{"compound": "BaAgBiTe3", "space_group": "P21/m", "method": "PET-OMat-S+D3(BJ) (machine-learned potential)", "minimum optical phonon frequency ω_min at the Γ point (imaginary modes negative) [1/cm]": 23.59}
{"compound": "ZnCa2NAs", "space_group": "No. 11", "system": "(100) slab, slab thickness = 6.3 Å", "method": "DFT-PBEsol", "electron affinity χ [eV]": 2.00}
{"compound": "SrCu3 intermetallic", "space_group": "No. 166", "system": "(11-20) slab, slab thickness = 6.2 Å", "method": "N12-SX", "WF [eV]": 3.23}
{"compound": "Y2SiSe", "space_group": "R-3m", "system": "(11-20) surface, 8.1 Å film", "method": "DFT-HSE06", "density of states within about 0.2 eV of the Fermi energy [states/eV per atom]": 0.157}
{"compound": "YSi2", "system": "(10-11) film, about 8 Å thick, with Ga for the outermost Si", "method": "DFT-PBEsol", "WF [eV]": 4.14}
{"compound": "ordered In0.75Ga0.25P0.25Sb0.75", "space_group": "No. 8", "system": "(010) slab, slab thickness = 6.6 Å", "method": "DFT-r2SCAN", "⟨dNN⟩ [Å]": 2.604, "height difference between the highest and lowest nuclei in the film [Å]": 5.149, "shortest interatomic distance [Å]": 2.318}
{"compound": "Au4Ag3 intermetallic", "space_group": "No. 71", "system": "(010) slab, slab thickness = 10.2 Å", "method": "DFT-r2SCAN", "calculated E_gap [eV]": 0.00}
{"compound": "Ga5InTe4S2", "space_group": "No. 8", "system": "2D sheet, thickness 1 layer", "method": "HISS", "remark": "doubtful", "electron affinity χ [eV]": 3.49}
{"compound": "Ba6S5", "space_group": "C2/m", "method": "DFT-PBEsol", "atomic volume [Å³ per atom]": 34.8}
{"compound": "lanthanum iron copper silicide (La3Fe2Cu2Si4)", "space_group": "No. 71", "system": "neutral Cu on the La site (15-fold site), 33-atom cell, μi = μi(pure element)", "method": "DFT-r2SCAN", "ΔEf [eV]": 3.82}
{"compound": "VMo3SeTe7", "space_group": "No. 156", "system": "Bi-on-Te substitution (site 6 of 7), 1/21 substitution", "method": "BEEF-vdW", "calculated energy separation between the highest filled and lowest empty states [eV]": 0.000}
{"compound": "calcium lanthanum selenide (CaLa2Se4)", "space_group": "No. 10", "system": "Ag-on-Ca substitution, 1/4 substitution", "method": "DFT-PBEsol", "substitution energy [eV]": 4.82}